Calculated properties

formula, system, functional, remark, E_diss at 0 K [eV]
gas-phase dissociation Co(CO)2(NO)(NCMe)⁻ → Co(CO)2(NCMe)⁻ + NO, NCMe: acetonitrile, ωB97M-V//ωB97X-D3(BJ), not checked against measurements; the double hybrid and the other functionals disagree; spin-contaminated; the ion is at best metastable, 1.60
the gas-phase dissociation CHCl=CHCl⁺ → CHCl⁺ + CHCl, "parent molecule: (Z)-1,2-dichloroethylene", ωB97M-V//ωB97X-D3(BJ), not checked against measurements; a ground state's spin is unsure; the ion is twisted about the double bond, 6.26
gas-phase fragmentation of the La(NH2)2⁻ anion to La(NH2)⁻ and neutral NH2, -, ωB97M-V//ωB97X-D3(BJ), not checked against measurements, 4.07
loss of CO⁺ from gaseous ScCl3(CO)⁺ to leave neutral ScCl3, -, ωB97M-V//ωB97X-D3(BJ), not checked against measurements, 4.23
gas-phase dissociation MeOCH2CH2OMe⁺ → CH3OCHCH2OCH3⁺ + H, "parent molecule: 1,2-dimethoxyethane", ωB97M-V//ωB97X-D3(BJ), not checked against measurements, 1.40
the gas-phase dissociation SiPh(OMe)3⁺ → SiPh(OMe)2 + OCH3⁺ (rearranged), -, ωB97M-V//ωB97X-D3(BJ), not checked against measurements, 3.77
gas-phase release of a singly charged oxygen cation from TiOBr⁺ to form TiBr, -, ωB97M-V//ωB97X-D3(BJ), "not checked against measurements; unsure, as CCSD(T) disagrees", 12.54
the gas-phase dissociation SeO(OH)⁺ → SeO + OH⁺, -, ωB97M-V//ωB97X-D3(BJ), not checked against measurements, 6.51
gas-phase dissociation SnPhCl3⁺ → SnPhCl2 + Cl⁺, -, ωB97M-V//ωB97X-D3(BJ), not checked against measurements, 7.30
breakup of the gaseous Rh(PH3)⁺ ion into a singly charged rhodium cation and neutral PH3, -, ωB97M-V//ωB97X-D3(BJ), not checked against measurements; an atom's spin-orbit lowering may be too small, 2.20
the gas-phase dissociation MoBr2(CO)2⁻ → MoBr(CO)2⁻ + Br, -, ωB97M-V//ωB97X-D3(BJ), not checked against measurements, 3.86
gas-phase dissociation ZnMe(hfac)⁺ → ZnMe⁺ + hfac, hfac: hexafluoroacetylacetonato, ωB97M-V//ωB97X-D3(BJ), not checked against measurements, 2.20